First-principles data

anatase-structured TiO$_2$, C2/m film, (101) orientation, biaxial strain of -0.5%, with a, b, c as in ideal anatase
functional: PBEsol on r2SCAN+rVV10 geometries
remark: not checked against measurements
mean Born effective charge of Ti along a: 6.51 e
mean Born effective charge of Ti along b: 6.62 e
mean Born effective charge of Ti along c: 5.72 e
mean Born effective charge of O along a: -3.25 e
mean Born effective charge of O along b: -3.31 e
mean Born effective charge of O along c: -2.86 e